La2GeO4(CO3) (P-1) by DFT-r2SCAN → one-dimensional rms displacement of La atoms at 0 K 0.034 Å, one-dimensional rms displacement of Ge atoms at 0 K 0.035 Å, one-dimensional rms displacement of C atoms at 0 K 0.051 Å, one-dimensional rms displacement of O atoms at 0 K 0.061 Å
Cu2FeSiS4 (Pmn21) by r2SCAN and HSE06 → clamped-ion dielectric permittivity ε(∞) 6.49, ε_ion 1.67, refractive index 2.55, birefringence 0.091, reflectance in the transparent region below the gap 0.190, αe 22.1 Å³ per formula unit
Ag3Bi3ZrSe8 (R-3m) by DFT-HSE06 → clamped-ion dielectric permittivity ε(∞) 14.9, refractive index 3.86, birefringence 0.763, reflectance in the transparent region below the gap 0.347, αe 75.2 Å³ per formula unit
Ba2ThS6 (P42/nmc) by r2SCAN+rVV10 → average on-site harmonic force constant for barium 62 N/m, average on-site harmonic force constant for thorium 211 N/m, average on-site harmonic force constant for sulfur 113 N/m
RbGdO2 (R-3m) by DFT-r2SCAN → one-dimensional rms displacement of Rb atoms at 0 K 0.047 Å, one-dimensional rms displacement of Gd atoms at 0 K 0.031 Å, one-dimensional rms displacement of O atoms at 0 K 0.059 Å
FeCrTeO6 (P42nm) by r2SCAN+U → one-dimensional rms displacement of Fe atoms at 298 K 0.061 Å, one-dimensional rms displacement of Cr atoms at 298 K 0.053 Å, one-dimensional rms displacement of Te atoms at 298 K 0.048 Å, one-dimensional rms displacement of O atoms at 298 K 0.070 Å
Ca2V2O7 (calcium pyrovanadate) (P-1) by DFT-r2SCAN → constant-volume specific heat (Cv, 298 K) 0.692 J/g·K
W(PO4)F (C2/c) by r2SCAN+U → average on-site harmonic force constant for tungsten 535 N/m, average on-site harmonic force constant for phosphorus 1002 N/m, average on-site harmonic force constant for oxygen 366 N/m, average on-site harmonic force constant for fluorine 148 N/m
Na3SbS3 (sodium thioantimonate(III)) (P213) by DFT-r2SCAN → maximum thickness-shear electromechanical coupling coefficient k² 1.5 %, highest transverse thin-film piezoelectric coefficient e31,f 0.16 C/m², maximum thin-film energy harvesting figure of merit 0.25 GPa
Ca6Al7O16 (C12A7 electride) (I-43d), at T = 300 K by DFT-r2SCAN → cubic force at classical thermal amplitudes (% of harmonic) 16, percentage contribution of four-phonon processes to the scattering of heat-carrying phonons 3, coherences' conductivity κC as a percentage of total lattice thermal conductivity 18
Ca2Zr7O16 (R-3), conduction-band electrons by r2SCAN + spin-orbit coupling → absolute Seebeck coefficient S(T = 300 K) at doping level N = 1e+18 cm⁻³ -730 μV/K, absolute Seebeck coefficient S(T = 300 K) at doping level N = 1e+19 cm⁻³ -531 μV/K, absolute Seebeck coefficient S(T = 300 K) at doping level N = 1e+20 cm⁻³ -332 μV/K, absolute Seebeck coefficient S(T = 300 K) at doping level N = 1e+21 cm⁻³ -130 μV/K
Nb7Ru6B8 (P6/m) by DFT-r2SCAN → electron–phonon coupling constant λ 0.51, percentage of the electron-phonon coupling constant λ from the three lowest branches 10 %, SC transition temperature (Tc) 2.5 K, anisotropic superconducting transition temperature 2.9 K, McMillan Tc 2.9 K, superconducting transition temperature from the Allen–Dynes formula 2.9 K
BiCu2O2(AsO4) (Pnma) by DFT-r2SCAN → root-mean-square displacement of arsenic atoms along a at 298 K 0.077 Å, rms displacement of As along the b axis at 298 K 0.070 Å, u_rms of As along c at 298 K 0.075 Å, root-mean-square displacement of oxygen atoms along a at 298 K 0.100 Å, rms displacement of O along the b axis at 298 K 0.096 Å, u_rms of O along c at 298 K 0.098 Å
SrRuF6 (P-1) by DFT-r2SCAN → volume 12.8 Å³/atom
W2C (Pbcn), C 1s core level by DFT-HSE06 → binding energy EB (EF = 0) 283.48 eV
Ga3AlN4 (P-43m) by DFT-r2SCAN (remark: signs depend on the cell's orientation) → second-order non-linear optical coefficient d14 3.45 pm/V